Simulation summary

wurtzite AlN (P63mc), Ru on Al's site, charge -2, spin 3/2, about C3v symmetry, nucleus: Al with 4 N at 1.82 to 1.91 Å, 3.27 Å from the atom with the most spin, mean of 3 alike
functional: DD-PBE0 on HSE06 geometries
remark: the isotropic part lacks core polarization
isotropic component of the aluminum-27 hyperfine interaction: 2.36 MHz
²⁷Al dipolar hyperfine coupling b (A∥ = a_iso + 2b): 0.42 MHz

alpha-Al2O3 (R-3c), Cl on O's site next to Zr on Al's site, charge +1, spin 1/2, about C1 symmetry, nucleus: Al with 5 O at 1.77 to 2.03 Å and 1 Cl at 2.13 Å, 4.09 Å from the atom with the most spin
functional: r2SCAN on HSE06 geometries
remark: the isotropic part lacks core polarization
isotropic component of the aluminum-27 hyperfine interaction: 38.3 MHz
²⁷Al dipolar hyperfine coupling b (A∥ = a_iso + 2b): 2.04 MHz